Computed values

Q: What does rev-vdW-DF2 give for the reaction CHC* → C2* + H* on Al-terminated Al3Ta(110) (remark: not checked against measurements)?
A: The reaction energy with each species adsorbed separately is 0.76 eV.

Q: What does r2SCAN-D4/SMD//B3LYP-D4 give for the aqueous cleavage of the Si-O bond of SiF3-OPO(OH)2 (a cluster model of phosphosilicate glass) by F⁻ (3 further explicit waters, etchant at 1 mol/L, associative path) (remark: this method missed its lab check)?
A: The G(reactant complex) − G(separated reactants) at 25 °C is -36.1 kJ/mol, the Gibbs energy change from the separated reactants to the first intermediate (adduct) at 25 °C is -59.9 kJ/mol, the ΔG(separated reactants → TS2) at 25 °C (H transfer) is -44.2 kJ/mol, the ΔG(separated reactants → adduct Int2) at 25 °C is -65.1 kJ/mol, the ΔG‡ of TS3 for Si–F formation with H transfer at 25 °C, measured from the separated reactants is -51.5 kJ/mol and the Gibbs free energy of the third intermediate (adduct) relative to the separated reactants at 25 °C is -79.6 kJ/mol.

Task: estimate the PBE0-D3(BJ)/SMD//B3LYP-D4 with no outer waters result for the reaction [Ni(H₂O)₆]²⁺ + C₂O₄²⁻ ⇌ [Ni(C₂O₄)(H₂O)₄] + 2 H₂O in aqueous solution (ligand, in any protonation state: oxalate) (remark: the same calculation in ωB97M-V/SMD missed its lab check; the method's mean absolute error on like measurements is 8.8 log units).
Answer: log10 of the complex formation constant at 25 °C 15.1

Q: What does rev-vdW-DF2 give for side-chain bond scission in cyclo[C(C(CH₂)(CH₃))CH(O)CHC(CH₂)CHCH]* to form cyclo[C(C(CH₂)₂)CH(O)CHC(CH₂)CHCH]* and H* on Ru(0001)?
A: The C–H distance in the transition state, breaking bond is 1.45 Å, the ν_imag of the transition state (magnitude, slab frozen) is 822 cm^-1, the total net Bader charge of the adsorbed species in the TS geometry is -1.13 e and the zero-point energy contribution to the forward activation barrier is -0.12 eV.